Simulation summary

| compound | space group | case | theory | remark | result |
|---|---|---|---|---|---|
| the aqueous equilibrium [Sn(C2O4)(H2O)2] ⇌ [Sn(C2O4)(OH)(H2O)]⁻ + H⁺ | - | ligand, in any protonation state: oxalate | PBE0-D3(BJ)/SMD//B3LYP-D4 with 12 explicit outer waters | the same calculation in ωB97M-V/SMD missed its lab check; the method's mean absolute error on like measurements is 2.2 log units | pKa (25 °C) 2.6 |
| orthorhombic palladium monosilicide (PdSi) | Pnma, No. 62 | rearranged defect that replaces one Pd with C | r²SCAN | - | displacement of the C atom from the nearest ideal Pd lattice site 1.16 Å |
| (Ca, Ti)-codoped w-GaN with Ca on 8.33% and Ti on 8.33% of cation sites | - | (0001) film at 0% biaxial strain, one quasi-random Ga40Ca4Ti4N48 cell | GGA-PBEsol | not checked against measurements | piezoelectrically stiffened longitudinal sound velocity along the c axis 7.33 km/s |
| bare Ir(111) surface | - | band of the skeletal bend at N bonded to two C and two Ir (mixed with the rock of CH3 bonded to N; the higher in wavenumber of 2 such; one mode per cell) at the reacting site after the step SiMe3* → SiMe2* + Me* (earlier: SiMe3(NMe2) dissociates at its bond to NMe2), 1.0 nm² cell | r2SCAN+rVV10 | the product may have lower forms | contribution of the assigned motion to the band 52 % |